Q: What does r2SCAN+rVV10 give for dithionitronium hexafluoroarsenate ((NS2)(AsF6)) (C2/m)?
A: The Bader volume averaged over As sites is 5.0 Å^3, the Bader volume averaged over N sites is 13.8 Å^3, the Bader volume averaged over S sites is 22.2 Å^3 and the Bader volume averaged over F sites is 14.6 Å^3.